Calculated properties

We ran PBEsol on CoNiCuAl3 (Pmmm) (1 + 1 superlattice) and found that its cell volume per atom is 11.9 Å³/atom.
We ran MACE-MPA-0 (machine-learned potential) on Rh<sub>2</sub>BiSbS<sub>2</sub> (P2<sub>1</sub>) (SL with (m, n) = (4, 4)) and found that its enthalpy of formation is -0.49 eV atom⁻¹.